Computed values

Crystal, Symmetry, Theory, Remark, Heat of formation [eV per atom]
AlNbO4, P-4m2, PW91, doubtful: it includes the strain energy of another functional's geometry, -2.69